Computed values

PBEsol on r2SCAN geometries run on added Pd atom in a-HfO₂, q = +1, midgap Fermi level, mean over the most stable site in each supercell (remark: not checked against measurements; a learned potential made the glass; the glass settled further in some cells; this method may prefer other sites) finished: solution energy relative to bulk Pd = 1.98 eV, solution energy relative to an isolated Pd atom = -2.46 eV
DFT-r2SCAN run on RuSi (space group Pm3̄m, No. 221), Pt atom occupying a Si lattice site, chemical potentials bounded by the elemental phases or spontaneous vacancy formation, competing compounds not considered (remark: not checked against measurements) finished: solution energy of Pt under Ru-rich conditions, relative to bulk Pt = 2.03 eV, solution energy of Pt under Si-rich conditions, relative to bulk Pt = 2.30 eV
RPBE on rescaled r2SCAN geometries run on WN (space group Pm3̄m, No. 221), O at a vacancy trap on the N sublattice, O coordination: 4 W, incl. E_f(V_N) vs. elemental N, O source: H₂O, H₂ released (remark: not checked against measurements) finished: heat of solution without zero-point correction = 0.32 eV, impurity solution energy after r2SCAN zero-point correction = 0.11 eV
HSE06 on r2SCAN geometries run on an extra Rh atom in amorphous GeSe, charge -1, Fermi level at mid-gap, mean over cells' lowest sites (remark: not checked against measurements; a learned potential made the glass; charge or spin leaves the guest in some cells) finished: solution energy relative to an isolated Rh atom = -5.43 eV